Simulation summary

formula; space group; system; method; median free path (heat carriers) [nm]; median speed (heat carriers) [km/s]; median lifetime (heat carriers) [ps]
NaBa3BiO6 (sodium barium bismuth oxide); R-3c; at a temperature of 600 K; DFT (r2SCAN); 16; 2.3; 6.1
Sr2YGaS5 (strontium yttrium gallium sulfide); Cmc21; at a temperature of 300 K; DFT (r2SCAN); 22; 2.3; 8.9
Ga4SnO7 (gallium tin oxide); Pmn21; at a temperature of 300 K; DFT (r2SCAN); 44; 2.2; 18
ScAlWO6 (scandium aluminum tungsten oxide); P-31c; at a temperature of 600 K; DFT (r2SCAN); 16; 3.2; 3.6
MnGaCr4S8 (manganese gallium chromium sulfide); F-43m; at a temperature of 600 K; DFT (r2SCAN); 48; 3.1; 11
10H-SiC; P3m1; at 600 K; DFT (r2SCAN); 110; 6.6; 17
Ca3P2 (tricalcium diphosphide); C2/m; at a temperature of 600 K; r²SCAN+rVV10; 13; 3.4; 3.5
ZnMn2SnO6 (zinc manganese tin oxide); R3; at a temperature of 600 K; r²SCAN+U; 19; 3.4; 4.3
Ca2Ge7O16; P-4b2; at a temperature of 300 K; DFT (r2SCAN); 9.5; 2.2; 4.5
MnAlGe (manganese aluminum germanide); Pnma; at a temperature of 600 K; DFT (r2SCAN); 6.3; 2.8; 2.1
NiGa2Se4 (nickel gallium selenide); P-3m1; at a temperature of 300 K; r²SCAN+rVV10; 48; 2.1; 21
BiRhO3 (bismuth rhodium oxide); R3c; at a temperature of 600 K; DFT (r2SCAN); 38; 2.4; 14
Ca3LaP3; P213; at 300 K; DFT (r2SCAN); 21; 2.6; 6.2
M'-type lutetium orthotantalate; -; at a temperature of 300 K; DFT (r2SCAN); 12; 2.5; 5.6
Y6RuO12 (yttrium ruthenium oxide); R-3; at a temperature of 300 K; DFT (r2SCAN); 31; 3.4; 7.8
BaCo2Si2O7; C2/c; at 600 K; r²SCAN+U; 13; 2.6; 4.2